WC run on ZrTiN2 (space group R-3m), at 5 GPa finished: near-Fermi-level density of states (DOS, window half-width ≈ 0.2 eV) = 0.391 states/eV per atom